Within r2SCAN+U, CsZn2UCl8 [R-3] is found to have a calculated bandgap of 2.51 eV.
Within DFT-r2SCAN, Ga3Rh2MnTi3 [No. 189] is found to have a calculated bandgap of 0.00 eV.